Computed values

Task: estimate the r2SCAN result for La₂Fe₂Si₂N in C2/m, No. 12.
Answer: bulk modulus 86 GPa